First-principles data

rhombohedral Fe-I boracite (Fe$_3$B$_7$O$_{13}$I) by r²SCAN → ΔH$_f$ -2.21 eV per atom
rhombohedral MoMg$_3$O$_6$ (R3) by r2SCAN+rVV10 → ΔH$_f$ -2.71 eV per atom
warwickite-type MgGaO$_4$B by HSE06 → ΔH$_f$ -2.45 eV per atom
tetragonal Sn$_4$CsO$_8$ (I4/m) by r²SCAN → ΔH$_f$ -1.78 eV per atom
chalcopyrite ZnGeSb2 (I-42d) by r2SCAN+rVV10 → ΔH$_f$ -0.03 eV per atom
orthorhombic ScO (Pmmn) by r²SCAN → ΔH$_f$ -3.14 eV per atom
tetragonal W$_2$DyNaO$_8$ (I-4) by HSE06 → ΔH$_f$ -2.55 eV per atom
rhombohedral Ti$_5$Al$_2$N$_3$ (R-3m), no spin by r²SCAN → ΔH$_f$ -1.42 eV per atom
tetragonal Sn$_3$Cd$_8$HfGe$_4$P$_{16}$ (I-4) by r2SCANh → ΔH$_f$ -0.22 eV per atom
Zn2OS (I-42d) by r2SCAN+rVV10 → ΔH$_f$ -1.26 eV per atom
monoclinic MoGa$_4$Mg$_3$Ag$_8$F$_{28}$ (Pm) by r²SCAN → ΔH$_f$ -2.43 eV per atom
cubic Hf$_3$ScN (Pm-3m) by r²SCAN → ΔH$_f$ -0.72 eV per atom